Simulation summary

ordered Mg0.25Cd0.75S (#115) was studied in PBE0, where its computed smallest direct gap equals 3.266 eV.
Al3BN4 (P-43m) was studied in r2SCAN meta-GGA, where its enthalpy of formation equals -1.31 eV/atom.
InAlB2N4 (#25) was studied in evGW@r2SCAN, where its computed smallest direct gap equals 4.035 eV.
Within MACE-MPA-0 (machine-learned potential), MgSc2In (Pmmm) is found to have a lowest optical-branch frequency at the BZ center (negative for an imaginary mode) of 105.1 cm^-1.
BaSrBiF (P4/nmm) (on the lattice of BaCaBiF) was studied in DFT-LDA, where its computed smallest direct gap equals 0.521 eV.
Within SevenNet-0 (machine-learned potential), GaAlN2 (Cm) is found to have a V/N of 11.2 Å3/atom.
Within r2SCAN meta-GGA, nickel monoaluminide (#191) is found to have a lowest optical-branch frequency at the BZ center (negative for an imaginary mode) of 136.1 cm^-1.
Pt2PdSi (#69) was studied in DFT (PBEsol), where its V/N equals 14.3 Å3/atom.